DFT results

| Formula | Space group | System | Theory | Remark | Result | experiment |
|---|---|---|---|---|---|---|
| Li2Tl5Tm | P4/mmm | compare: mixture | DFT-LDA | 4f levels left out | band gap calculated within the local density approximation 0.00 eV | - |
| Na3TaSe4 | I-43m | - | r2SCAN meta-GGA | - | net magnetic moment μ 0.00 μ_B/atom | - |
| GeMgNiZn | F-43m | - | r2SCAN meta-GGA | - | net magnetic moment μ 0.00 μ_B/atom | - |
| gallium oxide hydroxide (GaO(OH)) | R3m | - | DFT (PBEsol) | - | polar well depth 4.0 meV atom⁻¹; barrier height ΔE for switching the polarization from +P to −P 4.0 meV atom⁻¹ | - |
| CaZnBeN2 | Fmmm | - | HSE06 hybrid DFT | - | calculated E_gap 3.06 eV | - |
| LiMn2CuAs2 | Ibam | - | r2SCAN meta-GGA | - | largest atomic magnetic moment 3.95 μB; μ0M 0.00 T; magnetic energy difference ΔE = E_other − EFM (lowest-energy other order) -417 meV per magnetic atom | - |
| BaInKSb2 | Ima2 | - | HSE06 hybrid DFT | - | V/N 39.0 Å3/atom | - |
| F2KOSc | P4/mmm | - | HSE06 hybrid DFT | - | calculated Eg (direct) 5.62 eV | - |
| Li4O5Zn3 | C2 | temperature: 300, carriers: holes, doping: 19 | r2SCAN meta-GGA | - | high-frequency dielectric constant used as input to AMSET 3.5; DC dielectric constant specified in the AMSET settings 9.0; effective polar-optical-phonon (POP) energy 64 meV; longitudinal (P-wave) modulus fed into AMSET 179 GPa | - |
| rutile niobium(IV) oxide | - | - | r2SCAN meta-GGA | - | heat of formation -2.74 eV/atom | formation enthalpy = -797 kJ/mol (rutile type) |
| KPd2H4 | I4/mmm | - | r²SCAN+rVV10 | - | charge-current spin polarization Pj (majority spin positive) 0.0 %; rms electron velocity at the Fermi level 7.42 10⁵ m/s; minimum plasma energy ħω_p over all directions 0.51 eV; ρλ product 19.9 10⁻¹⁶ Ω m²; best-axis ρλ product 13.4 10⁻¹⁶ Ω m²; ρλ figure of merit along the least favorable axis 846.0 10⁻¹⁶ Ω m² | - |
| KTe3Tl | Imm2 | gap: own, wavelength: 2000, thickness: 500 | r²SCAN+rVV10 with independent particles and r²SCAN+rVV10's gap, at long wavelengths | - | n(0) (IPA) 4.09; zero-frequency birefringence at the independent-particle level 1.964 | - |
| AlCuGeS4 | I-4 | - | rev-vdW-DF2 | - | V/N 20.0 Å3/atom | - |
| Ba2MnZnSb2F2 | P-4m2 | - | r2SCAN meta-GGA | - | CBM effective mass 0.34 m_e | - |
| BiLiSe2 | P4/mmm | - | r²SCAN+rVV10 | - | theoretical density 6.44 g cm⁻³; decomposition energy ΔEd (compound minus competing phases) 90 meV atom⁻¹; crystal binding energy relative to isolated atoms 3.13 eV/atom; density of states at the Fermi level 0.02 per eV per atom | - |
| AlPt2Tm | P63/mmc | - | r2SCAN meta-GGA | 4f moments left out | net magnetic moment μ 0.00 μ_B/atom | - |